First-principles data

We ran HSE12 on SrCu2In5 (space group C2/m, no. 12) and found that its density of states within about 0.2 eV of the Fermi level is 0.244 states/eV per atom.
When NiBiTe(11-20) surface (space group P3m1, no. 156) (film 4.0 angstroms in thickness) is calculated with LDA (remark: doubtful), the density of states within about 0.2 eV of the Fermi level is 0.897 states/eV per atom.